compound & space group & functional & remark & θ$_D$^el [K] & experimental value \\
\hline
Ra2LaSbO6 & R-3 & DFT-r2SCAN & doubtful & 364.1 & - \\
SrMg2Si2O7 & Imm2 & DFT-PBEsol & - & 632.3 & - \\
LiCsSe & P4/nmm, no. 129 & DFT (LDA) & - & 198.5 & - \\
BaAl2S2Se2 & Cccm & DFT-PBEsol & - & 253.4 & - \\
Mg$_2$Rb$_2$AsSb & P4mm, no. 99 & DFT-PBEsol & - & 214.6 & - \\
Ba$_2$TlKBr$_6$ & R3, no. 146 & DFT-PBEsol & - & 95.88 & - \\
AlInSe$_2$ & P$\bar{1}$, no. 2 & DFT-PBEsol & - & 179.6 & - \\
PdMnSr$_4$O$_6$ & C2/m, no. 12 & PET-OMat-S (machine-learned potential) & - & 413.9 & - \\
InCuSiTe$_4$ & I$\bar{4}$, no. 82 & DFT-PBEsol & - & 183.1 & - \\
Ba2MgAl2As4 & C2/m & DFT-PBEsol & - & 271.8 & - \\
AlIn$_3$P$_3$Sb & Cm, no. 8 & DFT-PBEsol & - & 284.5 & - \\
Ba4NaCuO6 & C2/m & DFT-PBEsol & - & 316.7 & - \\
Pd$_3$La$_2$ & Immm, no. 71 & DFT-r2SCAN & - & 149.5 & - \\
GaAg$_2$BS$_4$ & I$\bar{4}$, no. 82 & DFT-r2SCAN & - & 264.6 & - \\
Ga$_3$B$_4$As$_7$ & R3m, no. 160 & DFT-PBEsol & - & 450.4 & - \\
Al$_2$Ga$_2$P$_2$BiSb & Pmm2, no. 25 & DFT-HSE06 & - & 321.0 & - \\
BiCaAsO$_6$ & P312, no. 149 & BEEF-vdW & - & 395.6 & - \\
Pd$_2$Nb$_3$Zr$_5$ & Amm2, no. 38 & PET-MAD-S 1.6 (machine-learned potential) & - & 214.5 & - \\
AlB2-type NbB2 & P6/mmm & DFT (LDA) & - & 901.8 & Debye temperature 720 K (300 K) \\
GaAlSrGe$_2$O$_8$ & P3, no. 143 & DFT-PBEsol & - & 343.5 & - \\
InAl5As6 & R3 & DFT-PBEsol & - & 341.7 & - \\
ReBaN$_3$ & Cmcm, no. 63 & DFT-PBEsol & - & 297.2 & - \\
ZnRu$_3$ & P$\bar{6}$m2, no. 187 & DFT-PBEsol & - & 499.3 & - \\
BaSr2Al2MoO9 & P-3m1 & DFT-PBEsol & - & 603.1 & - \\
MoCo$_2$VTa$_2$ & C2/m, no. 12 & DFT-HSE06 & - & 399.1 & - \\
Cu$_2$ScNaCl$_6$ & R$\bar{3}$, no. 148 & HSEsol+SOC & - & 217.3 & - \\
ZnSrC$_2$O$_6$ & R$\bar{3}$, no. 148 & DFT-PBEsol & - & 418.5 & - \\
Al$_2$CuPt & I$\bar{4}$m2, no. 119 & DFT-PBEsol & - & 364.0 & - \\
Na$_2$RbCsS$_2$ & P4mm, no. 99 & PBEsol+D4 & - & 211.0 & - \\
GaCu$_2$Sc & P4/mmm, no. 123 & DFT-PBEsol & - & 263.1 & - \\
Ag$_5$ZnHf$_6$ & Cmm2, no. 35 & DFT-PBEsol & - & 257.8 & - \\
Al$_2$BAs$_3$ & I$\bar{4}$m2, no. 119 & DFT-PBEsol & - & 426.7 & - \\